First-principles data

Crystal, Symmetry, Theory, Remark, Heat of formation [eV/atom]
Cs2SrCdCl6, "Fm-3m, #225", DFT (LDA), doubtful: it includes the strain energy of another functional's geometry, -2.1
SrAlSnH, P3m1, DFT (LDA), -, -0.6
Pb3Ta2O8, "R-3m, #166", hybrid DFT (HSE06), -, -2.0
MgHgZn2Se4, "I-42m, #121", SevenNet-0 (machine-learned potential), -, -0.7
C7Ge4Si, "P3m1, #156", hybrid DFT (HSE06), -, 0.9
HfZrPt4Ni2, I4/mmm, DFT (LDA), -, -0.9
SnPtS2Se2, "P3m1, #156", revTPSS, doubtful: it includes the strain energy of another functional's geometry, -0.4
Ca2TiPbO6, "Fm-3m, #225", MACE-MPA-0 (machine-learned potential), -, -2.4
PtIrAl2, "I-4m2, #119", DFT (r2SCAN), -, -0.8
Lu2Ge2O7, C2/m, SCAN+rVV10, -, -2.9
Cs2PbClI4Br, "I4mm, #107", DFT-PBEsol, -, -1.1
InAlGa2S6, "Cm, #8", DFT (LDA), doubtful: it includes the strain energy of another functional's geometry, -0.8
RbKTe5, "Cm, #8", AM05+SOC, doubtful: it includes the strain energy of another functional's geometry, -0.5
Ba4Ra2As3I3, "P-1, #2", DFT (r2SCAN), -, -1.8
NbMoPtAl5, Pmm2, MACE-MPA-0 (machine-learned potential), -, -0.5
HfTiZnIn, "P4mm, #99", DFT-PBEsol, -, -0.2
Ag2InF5, "Immm, #71", PET-MAD-S 1.6 (machine-learned potential), -, -2.0
WPtCuZn, "F-43m, #216", DFT (r2SCAN), -, 0.1
Cd2Si2AsSb3, C2, PBEsol+D3(BJ), doubtful: it includes the strain energy of another functional's geometry, 0.1
Rb2Te5, "C2/m, #12", PET-OMat-S (machine-learned potential), -, -0.5
KTlH2Cl4, "I422, #97", r2SCAN+SOC, -, -1.1
ZrGe, "F-43m, #216", RPA@r2SCAN, -, 0.3
Rb3TaS2Se2, "Fmm2, #42", DFT (r2SCAN), -, -1.4
Nb3TiC2N2, "Pmm2, #25", r2SCAN+SOC, doubtful: it includes the strain energy of another functional's geometry, -1.1